First-principles data

PBEsol+DMFT run on Y4CoCuS2 (Pm) finished: largest long-lived d-shell local moment in the paramagnetic state = 0.287 Bohr magnetons, max. d-shell μ_inst = 1.464 Bohr magnetons, quasiparticle mass renormalisation = 1.161
HLE16 run on MgCdZn2O4 (I-4), Cu replacing Cd (CuCd), substituted fraction x = 1/5 finished: net spin magnetic moment per cell = 0.999 Bohr magnetons, largest atomic spin magnetic moment = 0.469 Bohr magnetons
r²SCAN+D3(BJ)-ATM run on Ga2AlPSb2 (I-4m2), neutral Ga-on-Sb antisite, 30-atom cell finished: net spin magnetic moment per cell = 0.075 Bohr magnetons, largest atomic spin magnetic moment = 0.011 Bohr magnetons
GGA-PBEsol run on wurtzite magnesium telluride, In replacing Mg (InMg), substituted fraction x = 1/18 finished: calculated largest eigenvalue gap in the neighborhood of the Fermi level = 1.472 eV, calculated gap between the highest occupied and lowest unoccupied levels = 0.000 eV; vs lab value: undoped MgTe (β, wurtzite, P63mc): band gap = 3.49 eV (direct)
HISS+SOC run on ScTaCo2Bi2 (Pmn21), (100) surface, 8.6 Å film finished: calculated VBM–CBM gap = 0.67 eV
HSEsol+SOC run on Ta3WMo2(100) slab (Cmmm), thickness t = 6.9 Å finished: E_vac − E_F = 5.00 eV
rVV10 run on TiPtSTe3 (P3m1) finished: density of states within about 0.4 eV of the Fermi energy = 0.673 states/eV per atom, spin polarisation near the Fermi level = 19.45 %, largest atomic spin magnetic moment = 0.224 Bohr magnetons
GGA-PBEsol run on GdNi4As2(100) slab (P4_2/mnm), thickness t = 10.8 Å finished: calculated VBM–CBM gap = 0.00 eV
rev-vdW-DF2 run on Al2Se2S3 (C2/m) finished: electron effective mass = 0.27 m₀
rev-vdW-DF2 run on AgCuAu2Sn2 (Immm) (remark: doubtful: it relaxed to a cell whose proportions differ from the given one's by over 8%) finished: ΔE_f = -0.04 eV atom⁻¹
GGA-PBEsol run on BaGeAs2 (I-42d), (110) surface, 13.2 Å film finished: CBM depth below vacuum = 3.38 eV
WC run on TaMn2Ge (Fm-3m), (110) surface, 4.2 Å film finished: E_vac − E_F = 4.20 eV
r²SCAN run on zinc silicate (I-42d), H replacing O (HO), substituted fraction x = 1/16 finished: energy of substitution = 5.91 eV
r²SCAN run on PtPdNi2Ge4 (Pm) finished: ΔE_f = -0.36 eV atom⁻¹
r²SCANh run on HgZn2SeTe2 (Pm), neutral Te vacancy defect (VTe) (site 2 of 4), supercell size: 24 atoms finished: calculated largest eigenvalue gap in the neighborhood of the Fermi level = 1.400 eV, calculated gap between the highest occupied and lowest unoccupied levels = 1.400 eV
HISS run on RhCo3Pt, (11-20) slab, approximately 8 Å thick, with Cu on the outermost Rh sites finished: E_vac − E_F = 4.32 eV
MACE-MPA-0 (machine-learned potential) run on YScTaNbO8 (P2) finished: bulk modulus K = 137 GPa
GGA-PBEsol run on RuNi3Si2 (Pmc21) finished: density of states within about 0.4 eV of the Fermi energy = 0.595 states/eV per atom
r²SCAN+rVV10 run on RhFeNi2O6 (R3), neutral Ni vacancy (site 1 of 2), 40-atom cell, from the pure elements (remark: doubtful: it includes the strain energy of another functional's geometry) finished: defect formation energy = 3.25 eV
PET-OMat-S (machine-learned potential) run on HgGa2S2Se2 (C2), neutral Ga vacancy defect (VGa) (site 2 of 2), 35-atom supercell, elemental reference states finished: defect formation energy = 3.30 eV
PBEsol+D3(BJ) run on Al2PAs(100) slab (Pmn2_1), thickness t = 9.8 Å finished: CBM depth below vacuum = 3.79 eV
r²SCAN+SOC run on KTlAu2Te2(11-20) slab (P-3m1), thickness t = 11.6 Å finished: surface energy = 0.26 J m-2
HSE06+D3 run on InSb3STe5 (Cm), sheet, 1 layer finished: calculated smallest direct gap = 1.162 eV
r²SCAN run on FeIr3Ga2(101) slab (P4/mmm), thickness t = 8.5 Å (remark: doubtful: it includes the strain energy of another functional's geometry) finished: surface energy = 2.33 J m-2
optB86b-vdW run on HfZrCGe (P-6m2), neutral Zr-on-Hf antisite defect (ZrHf), 32-atom supercell, elemental reference states (remark: doubtful: it includes the strain energy of another functional's geometry) finished: defect formation energy = -0.02 eV
r²SCAN run on ZnCd3As4O14 (P1) finished: avg. distance from Cd to its 5 NNs = 2.286 Å
PET-OMAD-S (machine-learned potential) run on Sc3Sn3Si2 (P-62m) finished: VRH shear modulus G = 22.41 GPa, Young's modulus (Voigt–Reuss–Hill average) = 60.95 GPa, c11 = 104.2 GPa, c12 = 72.92 GPa, c13 = 52.20 GPa, c33 = 95.05 GPa
r²SCAN run on TiTa5Nb2 (I4/mmm), neutral Ta-on-Nb antisite defect (TaNb), supercell size: 32 atoms finished: density of states within about 0.4 eV of the Fermi energy = 1.347 states/eV per atom
SOGGA run on MgPtPd4(010) slab (Cmmm), thickness t = 5.8 Å (remark: doubtful: it includes the strain energy of another functional's geometry) finished: surface energy = 1.96 J m-2
GGA-PBEsol run on Ti3VC2N2 (C2/m) finished: ΔE_f = -1.29 eV atom⁻¹
v2-sregTM run on delta-Pd2Al3 (P-3m1) finished: density of states within about 0.2 eV of the Fermi energy = 0.235 states/eV per atom
HISS run on Zr4CN3 (P-1), P replacing C (PC), substituted fraction x = 1/4 finished: density of states within about 0.4 eV of the Fermi energy = 0.248 states/eV per atom